Q: What does Tersoff (force field) give for Si5C3 in R3m (ε_[0001] = +1%, uniaxial)?
A: The energy relative to the unstrained cell is 1.393 meV/atom and the uniaxial stress, positive in tension is 3.677 GPa.